Computed values

PBEsol on HSE06 geometries run on alpha-quartz SiO2 (P3221), Ga on Si's site next to Ga on Si's site, charge -1, spin 1/2, about C1 symmetry, nucleus: Si with 4 O at 1.58 to 1.63 Å, 3.62 Å from the atom with the most spin (remark: the isotropic part lacks core polarization) finished: isotropic ²⁹Si hyperfine coupling a = 2.77 MHz, axial ²⁹Si hyperfine coupling b (A∥ = a + 2b) = -0.33 MHz
PBEsol on HSE06 geometries run on 4H-SiC, nearest-neighbor Cl_C–Sc_Si pair, 4H polytype, charge -1, spin 1/2, on the hexagonal site of C and the quasi-cubic site of Si, about C1 symmetry, nucleus: Si with 3 C at 1.83 to 1.84 Å, 1 Cl at 2.38 Å and 3 Si at 2.63 to 2.64 Å, with the most spin (remark: the isotropic part lacks core polarization) finished: isotropic ²⁹Si hyperfine coupling a = -74.2 MHz, axial ²⁹Si hyperfine coupling b (A∥ = a + 2b) = -36.5 MHz